According to DFT (r2SCAN), the 193Ir Mössbauer spectrum of SrIr2Ga5 [Immm] has a Mössbauer quadrupole splitting of iridium of -1.73 mm/s, an electric field gradient Vzz at Ir of -10.4 ×10²¹ V/m² and an Ir quadrupolar asymmetry parameter ηQ of 0.69. According to r²SCAN+rVV10, monoclinic Mg3SSe2 [Cc, no. 9] has a square root of the a-axis mean-square displacement of S at 298 K of 0.109 Å, a b-axis RMS displacement of S at 298 K of 0.108 Å and a root-mean-square displacement of sulfur along the c axis at 298 K of 0.108 Å. At the HSE06 with a spin-orbit shift level, a BiTeI/MoSe2 van der Waals heterostructure shows a computed Eg(MoSe2) of 1.795 eV and a computed Eg(BiTeI) of 0.974 eV. At the DFT (r2SCAN) level, BaAuIn2Sn [Imm2] shows an electric field gradient Vzz at Au of 4.23 ×10²¹ V/m² and an Au quadrupolar asymmetry parameter ηQ of 0.95. According to DFT (r2SCAN), rhombohedral Mg2SSb [R-3m, no. 166] has a daylight transmittance of a 10 nm film of 53 %. According to r²SCAN with HSE06 band edges, Ba-site La (LaBa) in 2H-barium nickelate (at the allowed chemical potentials that minimize its formation energy) (remark: further charges may be stable) has a formation energy at the VBM for charge state +1 of -1.34 eV. According to r²SCAN+rVV10, triclinic HgI3Pu [P-1, no. 2] has an electric field gradient Vzz at Hg of -6.00 ×10²¹ V/m², a Hg quadrupolar asymmetry parameter ηQ of 0.72, a Hg quadrupolar coupling magnitude of 56.1 MHz and a max. NQR freq. (Hg) of 30.4 MHz. According to DFT (r2SCAN), trigonal AsIrMgO6 [P-31c, no. 163] has an electric field gradient Vzz at Ir of 6.01 ×10²¹ V/m² and an Ir quadrupolar asymmetry parameter ηQ of 0.00. At the r²SCAN with HSE06 band edges level, Hf-site Al (AlHf) in monoclinic Bi6HfO16P2 [C2, no. 5] (at the allowed chemical potentials that minimize its formation energy) shows a formation energy with the Fermi level at midgap of -0.23 eV. According to r²SCAN with spin–orbit coupling, orthorhombic NbPtRhV [Pmmm, no. 47] has an anisotropy constant K of 0.22 MJ/m³ and a magnetic anisotropy ΔE of 0.082 meV per magnetic atom. According to r²SCAN with spin–orbit coupling, trigonal F6MnSr [P-31c, no. 163] has an anisotropy constant K of -0.069 MJ/m³ and a magnetic anisotropy ΔE of -0.050 meV per magnetic atom. At the r²SCAN with HSE06 band edges level, Nb-site Ti (TiNb) in t-lanthanum niobate (remark: further charges may be stable) shows a trap level Et − Ev (−/+) of 1.17 eV and a trap depth Ec − Et (−/+) of 4.60 eV. According to DFT (r2SCAN), the Mössbauer signal from 193Ir nuclei in cubic AlFeIrMn [F-43m, no. 216] has a Mössbauer quadrupole splitting of iridium of 0.66 mm/s, an electric field gradient Vzz at Ir of 4.28 ×10²¹ V/m² and an Ir quadrupolar asymmetry parameter ηQ of 0.00. At the DFT (r2SCAN) level, tetragonal Ga2IrZr2 [P4/mnc, no. 128] shows an electric field gradient Vzz at Ir of 5.59 ×10²¹ V/m² and an Ir quadrupolar asymmetry parameter ηQ of 0.00. At the r²SCAN+U shifted to the HSE06 gap level, triclinic Ba2Mn2O13PSi2Ti [P-1, no. 2] shows an α at 589 nm (direct transitions only) of 7.5 per μm. At the DFT (r2SCAN) level, amorphous Ca0.7Si0.3O1.3 on Ga2AsP (remark: a learned potential made the glass; this method failed its lab check) shows a mass density of the insulator of 2.873 g/cm³ and an optical permittivity of the dielectric of 2.850.